Crystal; Symmetry; Theory; Result
RbAgGeF6; P312; DFT (r2SCAN); "Ge 4p PDOS per atom integrated over occupied states 0.7; mean energy of the filled germanium 4p states measured from the valence band edge -5.81 eV; F 2p PDOS per atom integrated over occupied states 5.6; mean energy of the filled fluorine 2p states measured from the valence band edge -3.84 eV"
FeNiIrZn; I-4m2; DFT (r2SCAN); "L* (CIELAB colour) 81; colour parameter a* -1; colour coordinate b* -2; C* 2"
RaTi(BO3)2; R-3m; DFT (r2SCAN); "nearest-neighbour bond length d(B–O) 1.37 Å; nearest-neighbour bond length d(Ti–O) 1.95 Å; nearest-neighbour bond length d(Ra–O) 3.01 Å"
NiS2Ti6; P-62m, No. 189; DFT (r2SCAN); "modulus of rigidity (G) 90.0 GPa; Young's modulus 226 GPa; transverse contraction ratio 0.26; ρ 5.23 g/cm^3; incompressibility K 156 GPa; universal anisotropy index A^U 0.01"